Computed values

At the r²SCAN+rVV10 with HSE06 band edges level, Pm-3n V3Sn(110) on P21/m TiS3(001) (remark: this method failed a lab check: a barrier's change between two metals on one substrate) shows an electron barrier height of 0.145 eV and a hole barrier height of 0.941 eV.
At the r²SCAN+rVV10 with HSE06 band edges level, cubic NbN(100) on Ba2HfS4(001) (remark: this method failed a lab check: a barrier's change between two metals on one substrate) shows an electron barrier height of -0.160 eV and a hole barrier height of 1.78 eV.
At the r²SCAN+rVV10 with HSE06 band edges level, Fm-3m Ir(100) on Pmmm KAuO2(010) (remark: this method failed a lab check: a barrier's change between two metals on one substrate) shows an electron barrier height of 1.96 eV and a hole barrier height of 0.937 eV.
At the r²SCAN+rVV10 with HSE06 band edges level, the Re(0001)/ZrS2 monolayer junction (remark: this method failed a lab check: a barrier's change between two contacts, against spectra) shows an electron barrier height of 0.429 eV and a hole barrier height of 1.56 eV.
According to r²SCAN with HSE06 band edges, Ni2Ge in contact with InGaAs2(001) (remark: this method failed a lab check: a barrier's change between two contacts on one III–V crystal; this method failed a lab check: a barrier's change between two nitrides or other such compounds on Si or Ge) has an electron barrier height of 0.144 eV and a hole barrier height of 0.375 eV.
At the r²SCAN with hybrid band edges level, a 4H-SiC channel with a Hf2Y2O7 dielectric (remark: a learned potential made the glass; this method failed a lab check: barrier for electrons) shows a conduction band offset (CBO, Hf2Y2O7 relative to 4H-SiC) of 0.522 eV.
According to r²SCAN with HSE06 band edges, CoSi2 in contact with CdZnTe2(001) (remark: this method failed a lab check: a barrier's change between two contacts on one III–V crystal; this method failed a lab check: a barrier's change between two nitrides or other such compounds on Si or Ge) has an electron barrier height of 1.09 eV and a hole barrier height of 0.387 eV.
Experiment gives Nb on Si a Schottky barrier for electrons of 0.59 eV (n-type Si, contact is silicide formed by reaction of the metal) and a Schottky barrier for holes of 0.41 eV (p-type Si). According to r²SCAN with HSE06 band edges, Nb in contact with Si(110) (remark: this method failed a lab check: a barrier's change between two contacts on one III–V crystal; this method failed a lab check: a barrier's change between two nitrides or other such compounds on Si or Ge) has an electron barrier height of 0.323 eV and a hole barrier height of 0.796 eV.
At the r²SCAN+rVV10 with HSE06 band edges level, TaO2(100) on BiNbO4(010) (remark: this method failed a lab check: a barrier's change between two metals on one substrate) shows an electron barrier height of 0.203 eV and a hole barrier height of 3.94 eV.
According to r²SCAN with hybrid band edges, a GaN channel with a Hf0.7Sc0.3O1.35N0.34 dielectric (remark: a learned potential made the glass; this method failed a lab check: barrier for electrons) has a conduction band offset (CBO, Hf0.7Sc0.3O1.35N0.34 relative to GaN) of 1.23 eV.
At the r²SCAN+rVV10 with HSE06 band edges level, TiSi2(010) [Fddd] on SrCuAs(0001) (remark: this method failed a lab check: a barrier's change between two metals on one substrate) shows an electron barrier height of 0.802 eV and a hole barrier height of -0.277 eV.
At the r²SCAN+rVV10 with HSE06 band edges level, NiAl(110) on rhombohedral BaTiO3(11-20) (remark: this method failed a lab check: a barrier's change between two metals on one substrate) shows an electron barrier height of 0.194 eV and a hole barrier height of 3.47 eV.
According to r²SCAN+rVV10 with HSE06 band edges, TaB2(10-11) on Al5C3N(0001) (remark: this method failed a lab check: a barrier's change between two metals on one substrate) has an electron barrier height of 0.570 eV and a hole barrier height of 1.73 eV.
According to r²SCAN+rVV10 with HSE06 band edges, Fe(110) on Y2SiO5(001) (X2 oxyorthosilicate structure) has an electron barrier height of 2.90 eV.
At the r²SCAN+rVV10 with HSE06 band edges level, the interface between Mo(110) and MgTiO3(10−14) (ilmenite structure) shows an electron barrier height of 0.903 eV.
According to r²SCAN+rVV10 with HSE06 band edges, NiSi(001) on 4H SiC(11-20) (remark: this method failed a lab check: a barrier's change between two metals on one substrate) has an electron barrier height of 1.49 eV and a hole barrier height of 1.65 eV.